Computed values

formula, system, method, remark, result
clean ruthenium (0001) versus OH-terminated amorphous SiO2 (4.1 OH/nm²), "initial uptake of (1,3-cyclohexadiene)(p-cymene)ruthenium with no inhibitor, P_prec = 10 Pa", transition-state theory on optB88-vdW//r2SCAN+rVV10 (no better than guessing on published processes), "r2SCAN+rVV10 missed its lab check on sticking probabilities; first steps on ideal surfaces, not a film's selectivity; one patch of a glass that a learned potential made; the limits are for a further step that takes 1 s or no time; the slab has a lower form; this approach missed its lab check on selectivity; uptake on Ru(0001) may be too high; uptake on SiO2 may be too low", "log10 uptake-rate ratio, Ru(0001) over SiO2, at 150 °C (lower bound) 0.0; log10 uptake-rate ratio, Ru(0001) over SiO2, at 250 °C (lower bound) 0.0; log10 uptake-rate ratio, Ru(0001) over SiO2, at 350 °C (lower bound) 0.4; upper limit of the log10 uptake-rate ratio Ru(0001)/SiO2 at 150 °C 4.1; upper limit of the log10 uptake-rate ratio Ru(0001)/SiO2 at 250 °C 7.2; upper limit of the log10 uptake-rate ratio Ru(0001)/SiO2 at 350 °C 8.7"
C2H6* on Rh(111), -, rev-vdW-DF2, -, longest intra-adsorbate C-H bond length 1.11 Å; d(C–C) in the adsorbate 1.52 Å